First-principles data

Task: estimate the r²SCAN+rVV10 result for the reaction SnCl2(g) → SnCl2* (addition to dangling bonds; the Sn atom bridges the two sites) at the two atoms of one dimer (bare Si and bare Si) on otherwise Cl-covered Si(001)-2×1 (2.36 nm² cell).
Answer: zero-point correction to the reaction energy (from the separated reactants to the product) 0.05 eV